Simulation summary

PBEsol gives the neutral Al vacancy in AlZnPdTi in F-43m, no. 216 (32-atom cell, from the pure elements) a defect formation energy of 1.32 eV.